Simulation summary

- the aqueous reaction HF + Si(OH)3(CF3) → CHF3 + SiF(OH)3, undissociated molecules at 1 mol/L in pure water, no explicit solvent: LC-ωPBE-D3(BJ)/SMD//B3LYP-D4 (remark: checked against only a few measurements; the continuum hydrates HF too weakly) change in Gibbs energy on reaction at 25 °C -167.4 kJ mol⁻¹
- V_O defect in amorphous In-Mg-Zn oxide, In/Mg/Zn = 3/1/2, averaged over sites, EF = CBM, ½O2 reference: HSE06 (relaxed in HSE06) (remark: a learned potential made the glass; not checked against measurements; some of its traps are shallow in r2SCAN, and may ionise in a larger cell) formation energy in charge state 0 3.19 eV
- bare rutile SnO2(110), ligand transfer O* + PCl3 → O-PCl2* + Cl*, which hands Cl to a top Sn atom (originally bonded to 5 O), 1.29 nm² cell: r2SCAN+rVV10 (remark: sensitive to the slab's thickness) length of the newly formed Cl-Sn bond in the product 2.36 angstrom, length of the newly formed P-O bond in the product 1.59 angstrom
- the gas-phase abstraction Sc(Me-amd)Cp2 + CH3 → Sc(CH3NC(CH2)NCH3)Cp2 + CH4, Me-amd: N,N'-dimethylacetamidinate: transition-state theory with Eckart tunneling on PBE0-D3(BJ)//ωB97X-D3(BJ) (remark: not checked against measurements) log₁₀[k∞(100 °C)/(cm³ molec⁻¹ s⁻¹)] -17.4, log₁₀[k∞(200 °C)/(cm³ molec⁻¹ s⁻¹)] -16.8, log₁₀[k∞(300 °C)/(cm³ molec⁻¹ s⁻¹)] -16.4, log₁₀[k∞(400 °C)/(cm³ molec⁻¹ s⁻¹)] -16.0
- polar orthorhombic (Pca21) ZrO2 with La on 6.25% of the cation sites and compensating vacancies on 1.56% of the O sites, (001)-oriented film at -2% biaxial strain, single Zr30La2O63 special quasirandom structure, lowest unconstrained polarization-switching path found for 32 formula units: HSE06 on r2SCAN+rVV10 geometries (remark: not checked against measurements) activation barrier for ferroelectric switching 36.9 meV per formula unit
- wurtzite AlN in P63mc, N on Al's site, charge +1, Cs symmetry: HSE06 at r2SCAN's lattice average N–N bond length over 3 bonds to the defect N 1.448 angstrom
- freestanding (011)-oriented Hf0.5Zr0.5O2 thin film 8 cation layers thick, cut from the ferroelectric orthorhombic Pca2_1 phase, polar axis: c, ordering: alternate Hf and Zr planes, adsorbate loading per face: 5 H2O per 37 Å²: PBEsol on r2SCAN+rVV10 geometries (remark: the same calculation in r2SCAN+rVV10 missed its lab check; includes the effect of the field from its faces' net charge; the bare film is only metastable) adsorption energy per H2O relative to the bare film (negative if favorable) -1.126 eV
- amorphous indium-zinc oxide (1:1 In:Zn), O atom (bonded to 2 In and 2 Zn; 2.57 Å from the defect) at interstitial H (charge -1; as H on metal; nearest metals In at 1.9 Å, In at 2.0 Å, In at 2.6 Å, In at 3.2 Å and In at 3.5 Å): r²SCAN (remark: such values missed their lab check; a learned potential made the glass; usually not the lowest form at this charge) oxygen-17 quadrupolar coupling C_Q 2.86 MHz, asymmetry ηQ of the quadrupole coupling tensor 0.58
- decomposition of N2H4* into NH2NH* and H* over Rh(211) with MeCp preadsorbed at 1.7 × 10¹⁴ cm⁻², simulation cell of 1.78 nm² in the surface plane: harmonic transition-state theory on rev-vdW-DF2 (remark: this method missed its lab check on clean surfaces' barriers; the layer has a lower arrangement that the search missed; any barrier to entering the layer is left out) log10 of the reactive sticking coefficient at 300 °C, neglecting site blocking by the layer 0.0
- adsorbed AlH(CH3)2 on NiAl(110) (mixed Al/Ni termination, PF3 precoverage 3.2 nm⁻²), simulation cell of 0.94 nm² in the surface plane: r2SCAN+rVV10//rev-vdW-DF2 (remark: the same calculation in rev-vdW-DF2 missed its lab check on clean surfaces) binding energy to the surface (negative if bound) -1.94 eV, ΔΔE_ads vs. clean surface (positive = weaker binding) 0.14 eV
- amorphous In-Zn oxide (In:Zn = 1:2), O atom (bonded to 1 In and 2 Zn; to 1 In and 3 Zn without the defect; 3.06 Å from the defect) at an O vacancy holding one H (charge -1; as H on metal; the missing O was bonded to 4 Zn; nearest metals Zn at 1.7 Å, Zn at 1.7 Å, Zn at 1.9 Å, Zn at 2.3 Å and Zn at 3.2 Å): r²SCAN (remark: not checked against measurements; a learned potential made the glass; it may ionize in a larger cell; metals trap two of the electrons, and in HSE06 such forms are almost never as stable as charge +1; without the cell's charged background, about 0.2 eV higher per unit of positive charge; with the core hole its sign may differ) initial-state oxygen 1s core-electron binding energy minus its mean value in the film without defects -0.42 eV, change in the atom's initial-state O 1s binding energy on introducing the defect -0.10 eV
- amorphous gallium-zinc oxide (5:1 Ga:Zn), O atom (neighbours Ga at 1.95 Å (which has 5 O), Ga at 1.97 Å (5 O), Ga at 2.09 Å (5 O), Zn at 2.21 Å (5 O)), defect-free, melt-quenched sample 1, broadened by 1 eV, energy scale aligned to the experimental peak of ZnO: r2SCAN with a full core hole (remark: such values missed their lab check; a learned potential made the glass) O K-edge XANES onset energy at σ = 0.25 Mb 532.52 eV, spectral centroid Ec of the oxygen K-edge absorption in the range 528 to 548 eV 538.76 eV, photon energy of the 1st of 2 absorption maxima at the oxygen K edge 533.8 eV, photon energy of O K-edge absorption peak 2 of 2 540.2 eV